Simulation summary

crystal	space group	case	theory	remark	result
isolated neutral Se–In atom pair	-	lowest-lying state found, measured from the free-atom dissociation limit	scalar-relativistic CCSD(T)	not checked against measurements	interaction energy (0.45 Å apart) 3392.8 eV; interaction energy (0.5 Å apart) 2430.7 eV; interaction energy (0.6 Å apart) 1358.5 eV; interaction energy (0.7 Å apart) 816.9 eV; interaction energy (0.8 Å apart) 502.1 eV; interaction energy (0.9 Å apart) 306.4 eV
wurtzite-type GaN with boron substituted on 4.17% of the cation sites	-	film orientation (0001), +1% biaxial strain, single quasi-random Ga$_{46}$B$_2$N$_{48}$ supercell, mono-domain	LDA	not checked against measurements	piezoelectric constant e33 0.89 C/m²; piezoelectric constant e31 -0.35 C/m²; piezoelectric constant e15 -0.25 C/m²; piezoelectric constant e31,f of a clamped film -0.57 C/m²
solid Ti(C7H7)(C5H4Me) (C7H7 has SMILES C1=CC=C[CH-]C=C1)	-	molecular solid, P21/c, 4 f.u. per primitive cell, assumed isostructural with the zirconium analogue	rev-vdW-DF2	-	mean Ti-C bond length 2.259 Å; shortest intermolecular C-H contact 2.58 Å; shortest intermolecular H-H contact 2.12 Å; shortest intermolecular C-C contact 3.50 Å
gaseous LaCl2(NHMe)	-	name: dichloro(methylamido)lanthanum	ωB97M-V//ωB97X-D3(BJ)	-	La 6s share of the extra electron's orbital in the relaxed anion 45 %; La 5d share of the extra electron's orbital in the relaxed anion 33 %; share of the extra electron's orbital in the relaxed anion that lies outside the free atoms' occupied shells 20 %; root-mean-square radius of the extra electron's orbital in the relaxed anion 2.6 Å
gas-phase dissociation NMe2 → NMe + CH3	-	parent molecule: dimethylaminyl radical	B2GP-PLYP-D3(BJ)//ωB97X-D3(BJ)	not checked against measurements	bond dissociation energy at 0 K 2.98 eV
clean Si(100)-p(2×2) with buckled dimers	-	band of the N-C stretch of CH3 bonded to N (mixed with the rock of CH3 bonded to N; N-C stretch of CH2 bonded to C and N; the higher in wavenumber of 2 such; one mode per cell) at the reacting site after the step Hf(NEtMe)4 → Hf(NEtMe)3* + NEtMe*, A$_{cell}$ = 1.2 nm²	r2SCAN+rVV10	the product may have lower forms	harmonic wavenumber 1167 cm-1
gas-phase dissociative ionization e⁻ + TiCl2(NMe2) → TiCl(NMe2) + Cl⁺ + 2 e⁻	-	-	ωB97M-V//ωB97X-D3(BJ)	not checked against measurements	thermochemical threshold energy at 0 K 17.85 eV
β-Si3N4(0001) with 6.0 NH2 and 6.0 NH per nm²	-	band of the wag of NH2 bonded to Si (3 modes per cell), 1.5 nm² cell	r2SCAN+rVV10	such values missed their lab check in r2SCAN+rVV10; less sure, as it couples to atoms that were held	harmonic wavenumber of the band's lowest mode 542 cm-1; harmonic wavenumber of the band's highest mode 559 cm-1
tungsten carbide	P$\bar{6}$m2, #187	O interstitial, energetically preferred site, O with 3 W and 6 C neighbors	r2SCAN	-	vibrational energy ħω of O in the fixed host (lowest of three modes) 53 meV; vibrational energy ħω of O in the fixed host (middle of three modes) 115 meV; vibrational energy ħω of O in the fixed host (highest of three modes) 115 meV
unsupported 3-cation-layer HfO$_2$ (001) slab cleaved from the monoclinic P21/c phase	-	unpassivated	r2SCAN+rVV10	not checked against measurements; it may have no barrier to the lower form; only metastable; the k-mesh can miss a band edge	electron affinity (from the bulk band edge, face with the higher vacuum level) 3.30 eV; electron affinity (from the bulk band edge, face with the lower vacuum level) 3.07 eV
the gas-phase dissociation nOctSH → CH3CH2CH2CH2CH2CH2CH2CHSH + H	-	parent molecule: 1-octanethiol	ωB97M-V//ωB97X-D3(BJ)	not checked against measurements	bond dissociation energy at 0 K 3.96 eV
wurtzite ZnO with titanium substituted on 2.08% of cation sites and a compensating cation-vacancy concentration of 2.08% of cation sites	-	unstressed, disorder represented by a single Zn$_{46}$TiO$_{48}$ quasirandom cell	r2SCAN+rVV10	-	effective coordination number of Zn 4.0; mean bond length of Zn 1.964 Å; effective coordination number of Ti 3.9; mean bond length of Ti 1.831 Å; effective coordination number of O 3.9; mean bond length of O 1.960 Å
subsurface interstitial C under the Ir(111) surface	-	1.7 C atoms/nm², most stable site up to 2.15 Å deep	rev-vdW-DF2	-	largest displacement of a host atom 0.24 Å; strain energy of the host lattice 1.01 eV
amorphous Ga2O3	-	O atom (bonded to 3 Ga; 3.54 Å from the defect) at an O vacancy (charge +2; the missing O was bonded to 3 Ga; nearest metals Ga at 2.0 Å, Ga at 2.1 Å, Ga at 2.7 Å, Ga at 3.0 Å and Ga at 3.0 Å)	r2SCAN	not checked against measurements; a learned potential made the glass; without the cell's charged background, about 0.2 eV higher per unit of positive charge; with the core hole its sign may differ	initial-state O 1s binding-energy shift (relative to its element's mean in the defect-free film) -0.52 eV; initial-state O 1s binding-energy shift (relative to the same atom without the defect) 0.01 eV
hydroxylated monoclinic ZrO2(-111), with 4.5 bridging OH per nm²	-	reaction [C5H13O2Si]* + HfCl4 → Cl* + [C5H13O2Si]HfCl3* at a full inhibitor layer of trimethoxy(propyl)silane (bound by Si(nPr)(OMe)3 + H* → SiC5H13O2* + CH4O; 2.3 per nm²), less one molecule per cell,, 1.33 nm² cell	r2SCAN+rVV10	-	Bader charge of the reacting Zr atom at the transition state 2.70 e; Bader charge of the reacting O atom at the transition state -1.38 e; Bader charge of the reacting Hf atom at the transition state 2.56 e; Bader charge of the reacting Cl atom at the transition state -0.66 e
bare TiN(100) surface	-	reaction [C4H9O3P]H* + MoCl5 → [C4H9O3P]MoCl4* + HCl at a full inhibitor layer of butylphosphonic acid (bound by BuPO3H2 → PC4H10O3* + ½ H2; 5.6 per nm²), less one molecule per cell,, A = 1.78 nm², P = 10 Pa	transition-state theory on optB88-vdW//r2SCAN+rVV10	not checked against measurements; an unconfirmed saddle; each molecule is taken to wait as the bound ion; other bonds change too; with estimated vibrations	log10 of the reverse rate constant in s⁻¹ (400 °C) 12.1
the gas-phase dissociative electron attachment e⁻ + MoOClBr → MoOBr + Cl⁻	-	-	PBE0-D3(BJ)//ωB97X-D3(BJ)	not checked against measurements	thermochemical threshold energy at 0 K 0.87 eV
Al3Zr	I4/mmm	interstitial Al, D023 structure	r2SCAN	a host atom left its site as it relaxed; another form has nearly the same energy	relaxation volume (200-site supercell) 19.8 Å³; distance from the defect atom to the nearest Al atom 2.38 Å
CH$_3$NH* on Al/Sc-terminated Al$_3$Sc(111)	-	-	rev-vdW-DF2	-	net Bader charge on the adsorbate -0.83 e; work function change on adsorption (one adsorbate per 1.16 nm²) -0.35 eV; highest harmonic wavenumber of the adsorbate 3308 cm-1
amorphous InGaO_x (In/Ga = 2/1)	-	13 non-hydroxyl O atoms (those within 4 Å of the defect) at interstitial H (charge -1; as a hydroxyl; nearest metals In at 2.4 Å, In at 2.6 Å, In at 2.7 Å, In at 2.8 Å and Ga at 3.1 Å)	r2SCAN	not checked against measurements; a learned potential made the glass; metals trap two of the electrons, and in HSE06 such forms are almost never as stable as charge +1; without the cell's charged background, about 0.2 eV higher per unit of positive charge	mean initial-state O 1s binding-energy shift (relative to the same atoms without the defect) 0.17 eV
Al(EtCp)(CH3) adsorbed on Al-terminated RuAl(100)	-	-	rev-vdW-DF2	this method missed its lab check	formation energy (against Al(s), CH4(g) and H2(g)) 6.47 eV
tetragonal P42/nmc Hf$_{0.5}$Zr$_{0.5}$O$_2$ with Fe substituting 12.5% of the cation sites and charge-compensating vacancies on 3.12% of the O sites	-	unstressed, disorder represented by a single Hf$_{14}$Zr$_{14}$Fe$_4$O$_{62}$ quasirandom cell	LDA	the same calculation in r2SCAN+rVV10 missed its lab check; the tetragonal cell is distorted, and is tetragonal only on average	energy relative to the polar Pca21 phase -34.1 meV per formula unit
HfZrO4	Pc	Al on Zr's site next to a vacancy of O, polar orthorhombic phase, Hf and Zr in alternate (001) planes, charge +2, spin 1/2, on the O site with 2 Hf and 2 Zr at a mean 2.19 Å, about C1 symmetry, nucleus: O with 1 Al at 1.95 Å, 1 Hf at 2.34 Å and 1 Zr at 2.51 Å, with the most spin	PBEsol on HSE06 geometries	-	isotropic ¹⁷O hyperfine coupling a -26.3 MHz; axial ¹⁷O hyperfine coupling b (A∥ = a + 2b) -91.4 MHz; quadrupole coupling eQVzz/h of ¹⁷O -9.04 MHz; net spin on the atom (in its Voronoi cell) 0.609 electrons
tantalum carbide	Fm$\bar{3}$m, #225	Mo diffusion via vacancies, occupying the Ta lattice site, associated with a missing Ta atom	optB86b-vdW on r2SCAN geometries	the same calculation in r2SCAN missed its lab check; a lower path may be missing	activation energy of diffusion at a fixed vacancy concentration 4.99 eV